Computed values

[PBEsol] monoclinic ordered Sn0.5Ge0.5Si2N4 (space group #6), +3% uniaxial strain along [001], other dimensions held: calculated E_g (direct) = 2.490 eV